Simulation summary

- MoSiSb (space group I4mm): DFT (LDA) formation energy from the elements 0.0 eV/atom
- ZrInSeS (space group R3m): DFT-HSE06 (remark: without LO-TO splitting) top zone-centre optical mode 319 cm⁻¹
- calcium lanthanum silicide (CaLaSi₂) (space group Amm2): DFT-PBEsol lowest optical-branch frequency at the BZ center (negative for an imaginary mode) 144.7 cm⁻¹, EPC constant λ 0.383, mean free path l_e of conduction electrons at 300 K 4.434 nm
- Co3NiCu8 (space group P-3m1): DFT-HSE06 net spin moment 0.6 μ_B/atom
- copper hafnium arsenide (Cu₂HfAs₂) (space group P-3m1): MACE-MPA-0 (machine-learned potential) G_Hill 29.68 GPa, Young's modulus (Voigt–Reuss–Hill average) 81.40 GPa, elastic modulus C11 170.0 GPa, elastic modulus C12 80.46 GPa, elastic modulus C13 70.10 GPa, elastic modulus C33 167.5 GPa
- Sr4SnPbO8 (space group C2/m): SG4 mean electronic dielectric constant ε_∞ 4.326, long-wavelength index of refraction (isotropic average) 2.080
- Co-Pt-Cu compound CoPtCu (space group P4/nmm): DFT-HSE06 lowest optical-branch frequency at the BZ center (negative for an imaginary mode) 60.23 cm⁻¹
- Sn2CN4 (space group Aea2), +2.4% uniaxial strain along [001], other dimensions held: DFT (LDA) calculated E_g (direct) 1.635 eV